When the rupture of the Si–N bond of Si(NHSiH3)2(OH)-NHSiH3 (a model cluster for silicon nitride) by a water molecule with the aid of the F⁻ anion in aqueous solution (3 added explicit waters, c(etchant) = 1 mol/L, along the associative path) is calculated with LC-ωPBE-D3(BJ)/SMD//B3LYP-D4 (remark: this method missed its lab check), the Gibbs energy of the product complex relative to the separated reactants (25 °C) is -10.2 kJ/mol. We ran ωB97M-V/SMD//B3LYP-D4 on the cleavage of the W–O bond by H2SO4 in water for the WO2(OH)-OWO2OH cluster model of WO3 (3 more waters included explicitly, 1 mol dm⁻³ etchant with its components already associated, metal first takes up the new ligand) (remark: this method missed its lab check; includes the metal's uptake of water; the metal may hold too few waters; forms with a further bridge, which can be much lower, were left out) and found that its Gibbs energy of the product complex relative to the separated reactants (25 °C) is 11.2 kJ/mol.